Simulation summary

[DFT (LDA)] Ca2MgCu2 intermetallic (P-3m1): density of states within about 0.4 eV of the Fermi level = 0.681 states/eV per atom
[DFT-HSE06] Nb3Rh intermetallic (Fm-3m), neutral Nb on the Rh site, 32-atom cell: density of states within about 0.4 eV of the Fermi level = 0.485 states/eV per atom
[DFT-r2SCAN] Zr2VFe3 intermetallic (R-3m), W on the Zr site, 1 in 8 (remark: doubtful): density of states within about 0.4 eV of the Fermi level = 0.772 states/eV per atom, spin polarisation near the Fermi level = 18.44 %, net spin moment of the cell = 17.82 μB, largest spin moment on one atom = 2.453 μB
[DFT-PBEsol] MgPd9Zn2 intermetallic (P4/mmm), Al on the Zn site, 1 in 8: density of states within about 0.4 eV of the Fermi level = 0.850 states/eV per atom
[MGGAC] Ti2C (I41/amd), P substituting for C, 1 in 8: density of states within about 0.4 eV of the Fermi level = 0.567 states/eV per atom
[DFT (LDA)] Ga5InN5Sb (P3m1): density of states within about 0.4 eV of the Fermi level = 0.111 states/eV per atom
[HISS] Ta2Zn3Al3 intermetallic (Pmmm), neutral Al on the Ta site, 32-atom cell: density of states within about 0.4 eV of the Fermi level = 0.242 states/eV per atom
[DFT-r2SCAN] V3Ti3C5N (P4/mmm) (remark: doubtful: the cells may be in different spin or electronic states, so their differences needn't come from the stated change): density of states within about 0.4 eV of the Fermi level = 0.448 states/eV per atom, spin polarisation near the Fermi level = 13.78 %, largest spin moment on one atom = 0.661 μB
[HSE12s] Hf3Cu intermetallic (P4/mmm): density of states within about 0.4 eV of the Fermi level = 0.766 states/eV per atom
[DFT-HSE06] Sc5GeSe2S3 (C2/m): density of states within about 0.4 eV of the Fermi level = 0.188 states/eV per atom, energy of mixing from Sc5GeSe5 and Sc5GeS5 in the C2/m structure = 12.51 meV/atom
[DFT-r2SCAN] MgFeIr2 intermetallic (Fm-3m), neutral Ir on the Mg site, 32-atom cell: density of states within about 0.4 eV of the Fermi level = 0.413 states/eV per atom, spin polarisation near the Fermi level = 30.08 %, net spin moment of the cell = 35.13 μB, largest spin moment on one atom = 3.486 μB
[r²SCAN+SOC] TiW6 intermetallic (R-3m), Hf on the Ti site, 1 in 4: density of states within about 0.4 eV of the Fermi level = 0.451 states/eV per atom
[AM05] magnesium yttrium copper silicide Mg3Y3CuSi2 (P-62m): density of states within about 0.4 eV of the Fermi level = 0.391 states/eV per atom
[DFT-r2SCAN] chromium aluminum carbide (R3m), Ti on the Cr site (site 2 of 2), 1 in 14: density of states within about 0.4 eV of the Fermi level = 0.764 states/eV per atom
[r²SCAN-L] CoWP2 (P63/mmc): density of states within about 0.4 eV of the Fermi level = 0.411 states/eV per atom
[DFT-PBEsol] Au2Ag intermetallic (I41/amd), neutral Au-site vacancy (next to 4 Ag and 8 Au), 24-atom cell: density of states within about 0.4 eV of the Fermi level = 0.313 states/eV per atom
[HISS] Y5Ga2Sn intermetallic (Fmmm): density of states within about 0.4 eV of the Fermi level = 0.636 states/eV per atom
[DFT-r2SCAN] Ta2Ru5Co intermetallic (P4/mmm): density of states within about 0.4 eV of the Fermi level = 1.066 states/eV per atom
[MS0] hafnium tungsten niobium carbide HfWNbC3 (P3m1), N on the C site (next to 3 Hf and 3 W), 3.7% N: density of states within about 0.4 eV of the Fermi level = 0.327 states/eV per atom
[rMS-RPBEl] In2Sr6NF (Fm-3m) (remark: doubtful): density of states within about 0.4 eV of the Fermi level = 0.625 states/eV per atom
[HSE12s] ordered Ta0.8Nb0.2 (I4/m), neutral Nb-site vacancy, 25-atom cell: density of states within about 0.4 eV of the Fermi level = 1.057 states/eV per atom
[r²SCAN+rVV10+SOC] molybdenum cobalt nickel silicide Mo2CoNiSi2 (R3m), Sb on the Si site (4-fold site), 1 in 8: density of states within about 0.4 eV of the Fermi level = 0.902 states/eV per atom
[r²SCAN+SOC] LaNi3Cu2 (P6/mmm), neutral La vacancy, 36-atom cell: density of states within about 0.4 eV of the Fermi level = 0.807 states/eV per atom
[HSE03] Ta2CuAl5 (P4/mmm): density of states within about 0.4 eV of the Fermi level = 0.399 states/eV per atom
[DFT-r2SCAN] Ag2CuSn intermetallic (Pm) (remark: doubtful): density of states within about 0.4 eV of the Fermi level = 0.242 states/eV per atom
[DFT-PBEsol] MnNi5Se8 (I-4m2), Cu substituting for Ni (6-fold site), 1 in 10: density of states within about 0.4 eV of the Fermi level = 0.632 states/eV per atom, spin polarisation near the Fermi level = -8.56 %, net spin moment of the cell = 1.488 μB, largest spin moment on one atom = 1.706 μB
[DFT-PBEsol] lutetium copper oxide LuCu2O4 (I41/a), Zn on the Cu site, 1 in 8: density of states within about 0.4 eV of the Fermi level = 0.343 states/eV per atom, spin polarisation near the Fermi level = 23.86 %, net spin moment of the cell = 2.668 μB, largest spin moment on one atom = 0.343 μB
[DFT-PBEsol] Co2Pt3Ni (P-3m1): density of states within about 0.4 eV of the Fermi level = 1.164 states/eV per atom, spin polarisation near the Fermi level = -49.15 %, shear modulus (Hill average) = 112.0 GPa, Young's modulus (Hill average) = 292.6 GPa, elastic constant C11 = 452.2 GPa, elastic constant C12 = 182.9 GPa
[DFT-r2SCAN] Ca2Ni4InSb3 (C222), Sr substituting for Ca, 1 in 6: density of states within about 0.4 eV of the Fermi level = 0.531 states/eV per atom
[r²SCAN+SOC] Mg2Hf2Ti intermetallic (I4/mmm), Zn on the Mg site, 1 in 10: density of states within about 0.4 eV of the Fermi level = 0.728 states/eV per atom
[DFT-r2SCAN] ZrCoNiSn intermetallic (F-43m), Ir on the Co site, 1 in 8 (remark: doubtful: a missing or small moment may come from starting with too little spin, or none): density of states within about 0.4 eV of the Fermi level = 0.873 states/eV per atom
[DFT-PBEsol] TiNi2Cu intermetallic (P4/mmm), neutral Ni on the Cu site, 32-atom cell: density of states within about 0.4 eV of the Fermi level = 0.504 states/eV per atom